Simulation summary

| Crystal | Case | Method | Remark | Result |
|---|---|---|---|---|
| CNH2 adsorbed on Mo(111) | - | RPBE//rev-vdW-DF2 | the same calculation in rev-vdW-DF2 missed its lab check | formation energy relative to CH4(g), NH3(g) and H2(g) 1.35 eV |
| WCl2 adsorbed on W(110) | - | RPBE//rev-vdW-DF2 | the same calculation in rev-vdW-DF2 missed its lab check | formation energy E_f with respect to solid tungsten and gaseous HCl and H2 -1.97 eV |
| Rh(CH2CHCHCH) on Rh(111) | - | rev-vdW-DF2 | this method missed its lab check | formation energy E_f with respect to solid rhodium and gaseous CH4 and H2 4.18 eV |
| CH3NCH adsorbed on Ru(0001) | - | rev-vdW-DF2 | this method missed its lab check | formation energy relative to CH4(g), NH3(g) and H2(g) 1.23 eV |
| P2 adsorbed on Si-terminated PtSi(011) (axes b < a < c) | - | optB88-vdW//rev-vdW-DF2 | the same calculation in rev-vdW-DF2 missed its lab check | E_f (vs. PH3(g), H2(g)) -0.96 eV |
| CH3C(N)NCH2 on Cu(111) | - | optB88-vdW//rev-vdW-DF2 | the same calculation in rev-vdW-DF2 missed its lab check | formation energy relative to CH4(g), NH3(g) and H2(g) 4.42 eV |
| oxygen interstitial (O_i) in amorphous InGaZnO4 | at a site where it rests at charge 0 as a peroxide ion, with O bonded to Zn at 1.95 Å, Zn at 2.06 Å, and O bonded to Ga at 1.90 Å, In at 2.32 Å, Fermi level at the conduction band minimum, against ½O2 | DFT-HSE06 | a learned potential made the glass; not checked against measurements, and a related check on crystals missed; a single hole may be bound too weakly; one site in one model | formation energy in charge state -1 0.75 eV |
| CH3CH2CHC adsorbed on Al-terminated γ-TiAl(110) | - | optB88-vdW//rev-vdW-DF2 | the same calculation in rev-vdW-DF2 missed its lab check | E_f (vs. CH4(g), H2(g)) 3.04 eV |
| CHCHCHCHCH* on Si-terminated NbSi2(10-12) | - | RPBE//rev-vdW-DF2 | the same calculation in rev-vdW-DF2 missed its lab check | E_f (vs. CH4(g), H2(g)) 6.61 eV |
| self-trapped holes (a peroxide at charge +2) in amorphous In-Ga-Zn oxide (In:Ga:Zn = 10:1:1) | on atoms within a few Å of an O site at the top of the valence band, originally bonded to Zn at 2.08 Å, In at 2.10 Å, In at 2.11 Å, In at 2.21 Å, Fermi level at the conduction band minimum, against the perfect film | DFT-HSE06 | a learned potential made the glass; not checked against measurements, and a related check on crystals missed; one site in one model | formation energy in charge state +2 2.61 eV |
| AlClF adsorbed on the Al/Ir-terminated IrAl(110) surface | - | RPBE//rev-vdW-DF2 | the same calculation in rev-vdW-DF2 missed its lab check | E_f (vs. Al(s), HCl(g), HF(g), H2(g)) -3.78 eV |
| O_i point defect near the interface of a-Al2O3 on a-InGa3Zn2O8 | amorphous InGa3Zn2O8 layer, 1.6 Å away from interface 2, bonded to 1 oxygen when the charge is +2, and to 2 gallium and 1 zinc when it is -2, Fermi level at the top of the valence band of amorphous InGa3Zn2O8, with respect to O2 molecules | HISS | one site in one model; not checked against measurements | defect formation energy in charge state +1 -1.51 eV; defect formation energy in charge state 0 0.59 eV |
| Co(0001)-adsorbed SiH2N(C(CH3)(NCH3))(CH3) | - | optB88-vdW//rev-vdW-DF2 | the same calculation in rev-vdW-DF2 missed its lab check | reaction energy of formation from gaseous CH4, NH3, SiH4 and H2 1.82 eV |
| CH2NH2 on Ni-terminated δ-Ni2Si(100), axes b < a < c | - | r2SCAN+rVV10//rev-vdW-DF2 | the same calculation in rev-vdW-DF2 missed its lab check | formation energy relative to CH4(g), NH3(g) and H2(g) 0.42 eV |
| SiHBr2 adsorbed on Si/Ti-terminated C54-TiSi2(131) (axes a < b < c) | - | RPBE//rev-vdW-DF2 | the same calculation in rev-vdW-DF2 missed its lab check; some starts fell apart, so it may be short-lived | formation energy relative to HBr(g), SiH4(g) and H2(g) -2.56 eV |
| substitutional F on the O site in amorphous In-Ga-O (In:Ga = 2:1) | at an O site originally bonded to Ga at 1.85 Å, In at 2.17 Å, In at 2.18 Å, Ga at 2.23 Å, Fermi level at the conduction band minimum, against ½F2 and ½O2 | DD-PBE0 | a learned potential made the glass; not checked against measurements; one site in one model | formation energy in charge state +1 -0.42 eV; formation energy in charge state -1 0.68 eV |
| substitutional N at the O site in a-InGaZnO with In:Ga:Zn = 3:1:2 | O site with d(O–Ga) = 1.88 Å, d(O–Zn) = 2.01 Å and d(O–In) = 2.10, 2.16 Å in the defect-free cell, ε_F at CBM, μ = ½E(N2) and ½E(O2) | HISS | a learned potential made the glass; not checked against measurements, and a related check on crystals missed; a single hole may be bound too weakly; one site in one model; may include the glass's own relaxation | formation energy in charge state 0 4.82 eV |
| SiI2N(C(CH3)(NCH3))(CH3) adsorbed on Ru/Si-terminated CsCl-type RuSi(110) | - | rev-vdW-DF2 | this method missed its lab check | formation energy w.r.t. CH4(g), NH3(g), SiH4(g), HI(g) and H2(g) 0.04 eV |
| CH3CH2CC adsorbed on Co/Si-terminated CoSi2(110) | - | rev-vdW-DF2 | this method missed its lab check | E_f (vs. CH4(g), H2(g)) 4.04 eV |
| O interstitial in amorphous In-Zn-O (In:Zn = 1:2) | at a site where it rests at charge 0 as a peroxide ion, with O bonded to Zn at 1.99 Å, In at 2.13 Å, Zn at 2.45 Å, and O bonded to Zn at 2.08 Å, In at 2.30 Å, In at 2.31 Å, Fermi level at the conduction band minimum, against ½O2 | DD-PBE0 | a learned potential made the glass; not checked against measurements, and a related check on crystals missed; one site in one model | formation energy in charge state 0 0.82 eV |
| substitutional F at the O site in a-InGaZnO with In:Ga:Zn = 5:1:3 | E_F at CBM, vs. ½F2 and ½O2, original O-site coordination: 1 Zn (2.10 Å) + 3 In (2.10, 2.12, 2.33 Å) | DFT-HSE06 | a learned potential made the glass; not checked against measurements; one site in one model | formation energy in charge state +1 -1.10 eV |
| C(ads) as an atomic adsorbate on Si-terminated Mo5Si3(110) | - | RPBE//rev-vdW-DF2 | the same calculation in rev-vdW-DF2 missed its lab check | E_f (vs. CH4(g), H2(g)) 2.44 eV |
| MoNF on β-Mo2N(001) with both Mo and N atoms in the terminating layer | - | rev-vdW-DF2 | this method missed its lab check | E_f (vs. Mo(s), HF(g), NH3(g), H2(g)) -0.83 eV |
| cyclo[CCCH(O)CHCH] adsorbed on Ir(211) | - | optB88-vdW//rev-vdW-DF2 | the same calculation in rev-vdW-DF2 missed its lab check | formation energy relative to H2O(g), CH4(g) and H2(g) 5.64 eV |